DFT results

Calculations on Mg(OH)F (#62) with DFT-r2SCAN yield a Bader volume averaged over Mg sites of 4.6 Å^3, a Bader volume averaged over O sites of 15.1 Å^3, a Bader volume averaged over H sites of 2.0 Å^3 and a Bader volume averaged over F sites of 14.3 Å^3. With r2SCAN+U, we obtain for Cr2SiO4 (#70) a Bader volume averaged over Cr sites of 10.8 Å^3, a Bader volume averaged over Si sites of 2.8 Å^3 and a Bader volume averaged over O sites of 13.1 Å^3.